DFT results

Task: estimate the rev-vdW-DF2 result for Ni(tmeda) adsorbed on Ni/Si-terminated NiSi(111) (tmeda: tetramethylethylenediamine) (remark: this method missed its lab check).
Answer: formation energy (against Ni(s), CH4(g), NH3(g) and H2(g)) 3.07 eV

Q: What does DD-PBE0 give for interstitial N₂ in a-InGaZnO with In:Ga:Zn = 2:2:1 (site next to a void, relaxing at q = 0 to an N₂ molecule with no N–metal bonds, Fermi level at the CBM, referenced to gas-phase N₂) (remark: a learned potential made the glass; not checked against measurements; without dispersion; one site in one model)?
A: The formation energy (charge 0) is 0.42 eV.

Task: estimate the hybrid DFT (HSE06) result for an O vacancy in amorphous InGaZnO4 of low density (4.75 g/cm³) (mean over 4 sites with 1 In + 1 Ga + 1 Zn around the O site, Fermi level at the conduction band minimum, against ½O2) (remark: a learned potential made the glass; not checked against measurements).
Answer: formation energy (charge 0) 3.41 eV

Q: What does optB88-vdW//rev-vdW-DF2 give for a N(CH₃)₂ surface species on ScSi(010) with Sc and Si in the topmost layer (axis lengths c < a < b) (remark: the same calculation in rev-vdW-DF2 missed its lab check)?
A: The formation energy (against CH4(g), NH3(g) and H2(g)) is 0.58 eV.

Task: estimate the rev-vdW-DF2 result for CH₂C(CH)OH on Ni(111) (remark: this method missed its lab check).
Answer: formation energy (against CH4(g), H2O(g) and H2(g)) 3.01 eV

Q: What does DFT (r2SCAN) give for interstitial H near the a-Al₂O₃/a-InGaZn₄O₇ interface (1.5 Å from interface 2 in a-Al₂O₃, bonded to 1 O for q = +1 and to 2 In for q = -1, EF at the VBM of a-InGaZn₄O₇, relative to H₂ molecules) (remark: one site in one model; not checked against measurements)?
A: The formation energy (charge +1) is -1.77 eV.

Task: estimate the DD-PBE0 result for interstitial O₂ in a-InGaZnO with In:Ga:Zn = 2:3:1 (site: beside a void, form at q = 0: triplet O₂, metal bonds: none on either O, EC − EF = 0 eV, reference: O₂(g)) (remark: a learned potential made the glass; not checked against measurements, and a related check on crystals missed; without dispersion; one site in one model).
Answer: formation energy (charge 0) 1.29 eV, formation energy (charge -1) 0.25 eV and formation energy (charge -2) -0.84 eV

Q: What does RPBE//rev-vdW-DF2 give for CCHCHC(O)CHC on Rh(111) (remark: the same calculation in rev-vdW-DF2 missed its lab check)?
A: The formation energy (against CH4(g), H2O(g) and H2(g)) is 9.24 eV.

Task: estimate the RPBE//rev-vdW-DF2 result for Al(CH₃)₂ adsorbed on the Cp-precovered, Al/Ni-terminated NiAl(110) surface (2.4 Cp/nm²) (lateral cell area: 1.64 nm²) (remark: the same calculation in rev-vdW-DF2 missed its lab check on clean surfaces; the search may have missed a lower arrangement of the layer).
Answer: formation energy (against Al(s), CH4(g) and H2(g)) 1.37 eV

Task: estimate the r2SCAN+rVV10//rev-vdW-DF2 result for BHN(C(CH3)(NCH(CH3)2))(CH(CH3)2) adsorbed on Cu(111) (remark: the same calculation in rev-vdW-DF2 missed its lab check).
Answer: formation energy (against BH3(g), NH3(g), CH4(g) and H2(g)) 5.20 eV

Task: estimate the hybrid DFT (HSE06) result for interstitial oxygen in amorphous indium gallium oxide (In:Ga = 3:1) (at a site where it rests at charge 0 as a peroxide ion, with O bonded to In at 2.18 Å, In at 2.20 Å, In at 2.37 Å, and O bonded to Ga at 2.14 Å, In at 2.19 Å, Fermi level at the conduction band minimum, against ½O2) (remark: a learned potential made the glass; not checked against measurements, and a related check on crystals missed; one site in one model).
Answer: formation energy (charge 0) 1.02 eV and formation energy (charge -2) 0.05 eV

Q: What does RPBE//rev-vdW-DF2 give for CH3C(O)CHC(CH2)O adsorbed on Ru(0001) precovered with 15.7 Si per nm² (1.59 nm² cell) (remark: the same calculation in rev-vdW-DF2 missed its lab check on clean surfaces; the search may have missed a lower arrangement of the layer)?
A: The formation energy (against CH4(g), H2O(g) and H2(g)) is 5.70 eV.